First-principles data

## tetragonal La2Ni3AuAs4 (P-4m2), neutral missing La atom, 30-atom cell, μi = μi(pure element)
hybrid DFT (HSE06) results
remark: doubtful: it includes the strain energy of another functional's geometry
formation energy: 4.9 eV